At the RPA on RPBE's orbitals, for r2SCAN's lowest face level, Y2NiAl4Ge2 (space group I4/mmm) shows a surface energy by the RPA of 1.33 J/m².

According to RPA on RPBE's orbitals, for r2SCAN's lowest face, delta-Ni₂Al₃ has a surface energy by the RPA of 1.89 J/m².

According to RPA on RPBE's orbitals, for r2SCAN's lowest face, orthorhombic Th₂Cu₂Tl (space group Cmmm) has a surface energy by the RPA of 1.27 J/m².

At the RPA on RPBE's orbitals, for r2SCAN+rVV10's lowest face level, K2NiF4-type Sr₂ZrO₄ shows a surface energy by the RPA of 0.98 J/m².